Calculated properties

* rhombohedral Pd₃TeS₂ (R32): HSE06 (remark: doubtful: the cell and its end members may not have kept one structure) formation energy referenced to the P63/mmc phases of PdTe and PdS 39.03 meV atom⁻¹